Computed values

The (001) surface of SnGe2 in I41/amd (9.0 Å film, hydrogen-capped) was studied in N12 (remark: doubtful: it includes the strain energy of another functional's geometry), where its excess energy per unit surface area vs. the bulk and free H$_{2}$ molecules equals 0.546 J/m².
A (100) slab of ordered Si$_{0.5}$Sn$_{0.5}$ in Pmna (8.3 Å thick hydrogen-passivated film) was studied in r²SCAN, where its excess energy per unit surface area vs. the bulk and free H$_{2}$ molecules equals 0.165 J/m².
Within r²SCAN, the (010) surface of Ge5Si in P21/m (4.0 Å film, hydrogen-capped) is found to have an excess energy per unit surface area vs. the bulk and free H$_{2}$ molecules of 0.277 J/m².
A (001) slab of ordered Sn$_{0.25}$Ge$_{0.75}$ in Cmcm (6.3 Å thick hydrogen-passivated film) was studied in r2SCAN+SOC, where its excess energy per unit surface area vs. the bulk and free H$_{2}$ molecules equals 0.350 J/m².